According to rev-vdW-DF2, one Ga atom on free-standing monolayer 1H-TaS2 with two S vacancies, one in each face and as close as they can be (remark: the same calculation in r2SCAN+rVV10 missed its lab check) has a binding energy (at its deepest site, against the free atom, positive if bound) of 2.92 eV, an energy relative to the free atom (at the transition state for passing through) of -1.71 eV, an energy relative to bulk Ga (at its deepest site) of -0.26 eV, an energy relative to bulk Ga (at the transition state for passing through) of 0.95 eV, an energy relative to an adatom on the pristine sheet (at its deepest site) of 0.31 eV and an energy relative to an adatom on the pristine sheet (at the transition state for passing through) of 1.53 eV. According to PBEsol + spin-orbit coupling + Landauer transport, the (11-22) twin boundary in WC-type WC (remark: the same calculation in r2SCAN missed its lab check on pure metals' clean boundaries) has a specific resistance of 5.70 fΩ m², a mean electron reflection probability of 61.0 % and a Landauer conductance per area of 0.1071 ×10¹⁵ S/m². At the PBE0-D3(BJ)/SMD//B3LYP-D4 level, Si–Si bond rupture in aqueous medium with HF as the etching species (silicon represented by the cluster SiH2(OH)–SiF3) (3 additional explicit water molecules, 1 M etchant, associative mechanism) (remark: this method missed its lab check; the change with temperature is unreliable) shows a log10 of the Eyring rate per bond in s⁻¹ (80 °C, 1 mol/L of etchant) of 5.1. According to PBE0-D3(BJ), gaseous GeH2(NH3) has a Ge-H distance (centre to ligand) of 1.594 Å, a Ge-N distance (centre to ligand) of 2.175 Å, an intrinsic atomic orbital charge on the central Ge of -0.02 e and a Bader charge on the central Ge of 0.74 e. At the hybrid DFT (HSE06) level, wurtzite ZnO co-doped with Li (8.33% of cation sites) and B (8.33% of cation sites) (fully relaxed, single Zn40Li4B4O48 SQS) (remark: not checked against measurements) shows an electromechanical coupling kt² of 9.1 %. At the RPBE on rescaled r²SCAN geometries level, a free-standing [100] nanowire (d = 0.78 nm) of CoSi in P2_13 (wire stoichiometry Co10Si10, 20-atom 1D unit cell, alternative spin state, summed moment 2.71 μB/cell, max. local moment 0.86 μB) (remark: functionals differ widely on its moments) shows a relative energy per 20-atom cell (above its spin state with moments of up to 0.77 μB that sum to 1.59 μB) of 0.011 eV. At the transition-state theory on r²SCAN+rVV10 level, tetrakis(dimethylamido)hafnium adsorbed on a full inhibitor layer of pyridine (bound by pyridine → C5H4N* + ½ H2; 4.7 per nm²) on W (110), bare (supercell area of 1.48 nm²) (remark: not checked against measurements; with estimated vibrations) shows a log10 of the rate constant of molecular desorption in s⁻¹ (150 °C) of 12.2. At the r²SCAN+rVV10 level, the reaction N-H* + SiMe3(NMe2) → N-SiMe3* + HNMe2 (first ligand exchange) on α-cristobalite SiO2(101) at a coverage of 4.9 NH2 nm⁻² (surface supercell of 1.63 nm²) (remark: not checked against measurements; the surface is metastable, as it has a lower form) shows an adsorption energy before reaction (negative if bound) of -0.64 eV, a reaction energy (from the separated reactants to the separated products) of -0.42 eV, a reaction energy (from the separated reactants to the adsorbed products, before desorption) of -0.84 eV and a desorption energy of the gaseous product of 0.42 eV. At the r²SCAN on HSE06 geometries level, C on N's site in β-Si3N4 in P63/m (charge 0, spin 1/2, on the N site with 3 Si at a mean 1.73 Å, about C3h symmetry, nucleus: N with 3 Si at 1.73 Å, 2.85 Å from the atom with the most spin, mean of 3 alike) (remark: in a test radical the isotropic part was over 25% off the all-electron value) shows an isotropic ¹⁴N hyperfine coupling a of -1.02 MHz and an axial ¹⁴N hyperfine coupling b (A∥ = a + 2b) of -0.09 MHz. At the transition-state theory on ωB97M-V//PBE0-D3(BJ) level, the gas-phase reaction Se(OEt)2 + H2O → Se(OH)(OEt) + EtOH (remark: not checked against measurements; the barrier from the reactants' complex may be much higher) shows a log10 of the rate per molecule in s⁻¹ under 100 Pa of the co-reactant (200 °C) of -11.4, a log10 of the rate per molecule in s⁻¹ under 100 Pa of the co-reactant (300 °C) of -9.0 and a log10 of the rate per molecule in s⁻¹ under 100 Pa of the co-reactant (400 °C) of -7.3. At the DFT (LDA) level, polar orthorhombic (Pca21) HfO2 with Sn on 6.25% of the cation sites (stress-free, one quasi-random Hf30Sn2O64 cell, single domain, axis 1 the long one and 3 along the polarization as counted from fluorite) (remark: not checked against measurements) shows an elastic constant C11 of 411 GPa, an elastic constant C22 of 414 GPa, an elastic constant C33 of 399 GPa, an elastic constant C23 of 138 GPa, an elastic constant C13 of 125 GPa and an elastic constant C12 of 165 GPa. According to DFT (PBEsol), AlCuY in P-62m (r2SCAN-optimized geometry) has a ballistic conductance per area (across the (0001) plane) of 0.531 ×10¹⁵ S/m², a ballistic conductance per area (across the (10-10) plane) of 0.449 ×10¹⁵ S/m², a ballistic conductance per area (across the (11-20) plane) of 0.450 ×10¹⁵ S/m² and a ballistic conductance per area (across the (10-11) plane) of 0.564 ×10¹⁵ S/m². According to r²SCAN with semicore states, a Zn atom (bonded to 5 O at 1.90 to 2.27 Å) in InGaZnO4 (amorphous, low density, 5.53 g/cm³) (melt-quench model no. 4, without defects) (remark: such values missed their lab check; a learned potential made the glass) has a quadrupole coupling C_Q of ⁶⁷Zn of -21.3 MHz. At the ωB97X-D3(BJ) level, gaseous IrOBr3⁻ (doublet, anion of: tribromooxoiridium) shows a zero-point energy of 0.138 eV, a lowest harmonic wavenumber of 50 cm-1 and a highest harmonic wavenumber of 962 cm-1. At the detailed balance with unit sticking on optB88-vdW//rev-vdW-DF2 level, Si-terminated PtSi(011) slab (axes b < a < c) carrying adsorbed CH2CCHC(CH2)OH (remark: the same calculation in rev-vdW-DF2 missed its lab check on binding energies) shows a log10 of the desorption rate constant in s⁻¹ (200 °C) of -12.7, a log10 of the desorption rate constant in s⁻¹ (300 °C) of -7.3 and a log10 of the desorption rate constant in s⁻¹ (400 °C) of -3.5. According to detailed balance with unit sticking on RPBE//rev-vdW-DF2, Ru(PhEt)(chd) adsorbed on Ru(10-15) (PhEt: ethylbenzene, chd: 1,3-cyclohexadiene) (remark: the same calculation in rev-vdW-DF2 missed its lab check on binding energies; a bond is so stretched that an adsorbate may be little more than its pieces; some starts fell apart, so it may be short-lived) has a log10 of the desorption rate constant in s⁻¹ (200 °C) of -7.4, a log10 of the desorption rate constant in s⁻¹ (300 °C) of -2.8 and a log10 of the desorption rate constant in s⁻¹ (400 °C) of 0.4. At the ωB97M-V//ωB97X-D3(BJ) level, the gas-phase dissociative electron attachment e⁻ + PMe2(SMe) → PMe2⁻ + SMe (remark: not checked against measurements) shows a thermochemical threshold energy at 0 K of 2.27 eV. According to RPBE at r²SCAN's lattice, substitutional phosphorus on the gallium site in monoclinic Ga2O3 (charge +2, at a 4-fold site of Ga, Cs symmetry, local vibrational mode: the highest of 4) (remark: its lab check passed, but had no case like this) has a harmonic wavenumber of 986 cm-1. According to transition-state theory on r²SCAN+rVV10, the reaction HfCl4 → HfCl3* + Cl* at a full inhibitor layer of iodoethane (bound by EtI → C2H5* + I*; 1.7 per nm²), less one molecule per cell, on amorphous HfO2 with 6.7 OH/nm² (1.19 nm² surface unit cell, gas-phase pressure of 10 Pa) (remark: not checked against measurements; one patch of a glass that a learned potential made; with estimated vibrations) has a log10 of the prefactor of the reaction from the adsorbed state in s⁻¹ (250 °C) of 12.6 and a log10 of the rate constant of the reaction from the adsorbed state in s⁻¹ (250 °C) of -0.8. According to rev-vdW-DF2, Al(CH3)* on Mo(111) (A = 1.2 nm²) (remark: not checked against measurements) has a mean formation energy per adsorbate (0.8 per nm², against Al(s), CH4(g) and H2(g)) of -1.15 eV, a mean formation energy per adsorbate (2.5 per nm², against Al(s), CH4(g) and H2(g)) of -1.24 eV, a mean formation energy per adsorbate (4.2 per nm², against Al(s), CH4(g) and H2(g)) of -1.23 eV, a mean formation energy per adsorbate (5.8 per nm², against Al(s), CH4(g) and H2(g)) of -1.12 eV, a mean formation energy per adsorbate (6.7 per nm², against Al(s), CH4(g) and H2(g)) of -1.09 eV and a mean formation energy per adsorbate (8.3 per nm², against Al(s), CH4(g) and H2(g)) of -0.90 eV. According to hybrid DFT (HSE06), In vacancy with added H near the amorphous Al2O3/amorphous In3GaZn2O8 interface (at a depth of 2.3 Å in amorphous In3GaZn2O8 from interface 1) (remark: one site in one model; the glass itself may hold the carrier; the passivant doesn't stay bonded at the defect; the defect moves or rebonds away from this site; this method missed its lab check) has a transition level above valence band of amorphous In3GaZn2O8 (+2/+1) of 0.78 eV. At the DFT (r2SCAN) level, substitutional scandium on the zinc site in wurtzite ZnO in P6_3mc (q = +1) shows an on-site force constant of Sc (softest direction) of 18.0 eV/Å², an on-site force constant of Sc (intermediate direction) of 21.4 eV/Å² and an on-site force constant of Sc (stiffest direction) of 21.4 eV/Å². At the rev-vdW-DF2//r²SCAN+rVV10 level, the etch step (*Si)2(*SiF)GeF + F2(g) → (*Si)(*SiF)GeF2 + *SiF (F2 breaking the Ge-Si back bond) on F-terminated Si0.5Ge0.5(100)-(2×1) surface with one F per dimer atom (1.22 nm² cell, Ge site starting with one 1.74 Å bond to F and 2.40, 2.41 and 2.46 Å bonds to Si) (remark: not checked against measurements; one random arrangement of the alloy) shows a reaction energy (from the separated reactants to the product) of -6.08 eV. According to ωB97X-D3(BJ), gaseous BH2(NH3) (name: amminedihydridoboron) has a Hirshfeld charge on the B atom of -0.18 e, a Hirshfeld charge on each lone H on the central B of -0.11 e, a Hirshfeld charge on the ammine ligand of 0.40 e, a Hirshfeld spin population on the B atom of 0.77, a Hirshfeld spin population on each lone H on the central B of 0.05 and a Hirshfeld spin population on the ammine ligand of 0.12.